Computed values

According to DFT (PBEsol), the (010) surface of TiIrSi2 (P21/m) (4.0 Å film) has a γ_surf of 1.66 J/m2.

At the DFT-LDA level, the CdHgS₂ (100) surface (Pmn2₁) (4.2 Å film) (remark: doubtful: it includes the strain energy of another functional's geometry) shows a γ_surf of 0.36 J/m2.

At the DFT-LDA level, the MgV₂O₆ (010) surface (C2/m) (6.9 Å film) (remark: doubtful: it includes the strain energy of another functional's geometry) shows a γ_surf of 0.66 J/m2.

At the DFT (PBEsol) level, the CrZnTe₂ (11-20) surface (R-3m) (5.9 Å film) (remark: not the ground state) shows a γ_surf of 0.65 J/m2.

At the MACE-MPA-0 (machine-learned potential) level, the L12-ordered Fe₃Pt (111) surface (4.3 Å film) shows a γ_surf of 1.79 J/m2.

According to DFT (PBE), the Ta₂CS (11-20) surface (R-3m) (11.3 Å film) (remark: doubtful: it includes the strain energy of another functional's geometry) has a γ_surf of 2.05 J/m2.

According to PET-OMat-S (machine-learned potential), the (100) surface of WSnO4 (Cmmm) (10.2 Å film) has a γ_surf of 1.92 J/m2.

According to r2SCAN meta-GGA, the CdBe₄S₃Se₂ (11-20) surface (R3m) (5.4 Å film) has a γ_surf of 0.44 J/m2.

At the r2SCAN meta-GGA level, the InGa₂Al₂As₅ (010) surface (Cm) (4.1 Å film) (remark: doubtful: it includes the strain energy of another functional's geometry) shows a γ_surf of 0.58 J/m2.

At the PBE+D4+SOC level, the AlSb (100) surface (Cmcm) (10.9 Å film) (remark: doubtful: it includes the strain energy of another functional's geometry) shows a γ_surf of 0.69 J/m2.

According to DFT (PBE), the chalcopyrite AgInSe₂ (110) surface (6.4 Å film) (remark: doubtful: it includes the strain energy of another functional's geometry) has a γ_surf of 0.27 J/m2.

At the AM05 level, the rock-salt KCl (001) surface (Fm-3m) (9.4 Å film) (remark: doubtful: it includes the strain energy of another functional's geometry) shows a γ_surf of 0.09 J/m2. When the (001) surface of KCl (Fm-3m) is measured, the surface energy is 0.11 J/m² ((001) face, extrapolated to 0 K, cleavage or contact angle).